Calculations on interstitial C near SiO2 on the (0001) and (000-1) faces of 4H-SiC (6.1 Å into the 4H-SiC from interface 2, the C face, (000-1), of 4H-SiC against SiO2, bonded to 1 C + 2 Si at charge +2, bonded to 4 Si at charge -2) with HSE06 (remark: one site in one model; the defect moves or rebonds away from this site; this method missed its lab check) yield a C-13 Fermi-contact coupling constant of the atom with the highest spin density, charge state -1 of 40.7 MHz.